At the r²SCAN+rVV10 level, GeS4 [P-4, #81] shows a net spin moment of 0.00 μB/atom.
At the DFT-r2SCAN level, Nb7C2 [Cmc2_1, #36] shows an E_form of -0.33 eV per atom.
According to r²SCAN+rVV10, TiV2S7 [P-1] has an E_form of -1.08 eV per atom.
At the HSEsol level, RhNbO4 [P-42_1m, #113] shows an average volume per atom of 10.8 Å³ per atom.
At the r²SCAN+rVV10 level, Ga3S7 [P-1] shows a theoretical VBM–CBM gap of 1.92 eV.
According to DFT-r2SCAN, MnGeSi2N5 [P2_1/m, #11] has an E_form of -0.80 eV per atom.
At the DFT-r2SCAN level, Mn3MoN4 [I-42m] shows a ρ of 5.36 g/cc, an energy above the convex hull of competing phases of 16 meV/atom and a cohesive energy (E_coh) of 4.91 eV per atom.
According to r²SCAN+U, CaMgFe2O5 [Cmcm] has an energy gain ΔE of the spin-spiral (SS) state vs. the lowest collinear state of 0.0 meV per magnetic atom, a spin-spiral rotation angle per unit length of 0 ° per nm and a deviation from collinearity of the nearest mutually rotated spins in the spin spiral of 0.00 degrees.
At the r²SCAN+rVV10 level, FeInIrS5 [C2/m] shows a ρ of 5.43 g/cc, an energy above the convex hull of competing phases of 127 meV/atom, a cohesive energy (E_coh) of 4.31 eV per atom and a DOS at the Fermi level of 0.27 per eV per atom.
As measured, ZnTe (F-43m) has a band gap of 2.25 eV (cubic, 300 K). At the PBEsol-1/2 level, zinc blende ZnTe shows an electronic gap at the PBEsol-1/2 level of 2.38 eV.
At the DFT-r2SCAN level, Be2GaAl5Si2N10(101) surface [P2_1, #4] shows a surface energy σ of 1.87 J/m².
At the DFT-r2SCAN level, RuB [P-6m2, #187] (NSP calculation) shows an E_form of -0.36 eV per atom.